DFT results

Crystal  Case  Method  Remark  Result
the aqueous oxidation of the Si-Si bond of SiH2(NH2)-SiH3 (a cluster model of silicon-rich nitride) by HO2⁻  3 further explicit waters, etchant at 1 mol/L, multistep oxidation  ωB97M-V/C-PCM//B3LYP-D4  this method missed its lab check; probably overstates the barrier, as another protonated group would leave first  Gibbs energy barrier at 25 °C (largest rise from the reactants or any minimum reached first, even off the path) 37.9 kJ/mol; log10 of the Eyring rate per bond in s⁻¹ (25 °C, 1 mol/L of etchant) 6.1
the aqueous cleavage of the Si-Si bond of SiH2-SiH2 in the ring SiH2(SiH2)4 (a cluster model of amorphous silicon) by HF  3 further explicit waters, etchant at 1 mol/L, direct path with no adduct  ωB97M-V/C-PCM//B3LYP-D4  this method missed its lab check  Gibbs energy barrier at 25 °C (largest rise from the reactants or any minimum reached first) 115.5 kJ/mol; log10 of the Eyring rate per bond in s⁻¹ (25 °C, 1 mol/L of etchant) -7.4